1. (0001) Gd$_2$H$_2$KSe$_2$ surface (space group P6$_3$/mmc): r2SCAN surface energy 0.54 J/m2
2. ThTcCoSi$_2$ (thorium technetium cobalt silicide) (space group Cccm), (100)-oriented surface: r2SCAN work function 2.47 eV
3. Ac$_3$N$_2$ (actinium nitride) (space group R$\bar{3}$m): r²SCAN+rVV10 surface energy of the lowest termination of the easiest face 0.64 J/m², work function of the lowest termination of the easiest face 3.52 eV
4. manganic oxide (space group R$\bar{3}$): HSE06 theoretical least direct gap 2.14 eV [experiment: Mn2O3 (ζ, perovskite, P-1): band gap = 0.45 eV (direct)]
5. Ti2FePd (space group Fm-3m), (331) surface: r2SCAN surface energy 1.96 J/m2
6. GdLiMg$_7$O$_{16}$Sr$_7$ (space group Pm): HSE06 theoretical band gap 4.29 eV
7. ZrSn$_3$O$_8$ (zirconium tin oxide) (space group Pmmm), (010)-oriented surface: r2SCAN surface energy 1.28 J/m2
8. BBe$_2$N$_4$P (space group P2$_1$/c): r2SCAN shear modulus 209 GPa, Young's modulus 492 GPa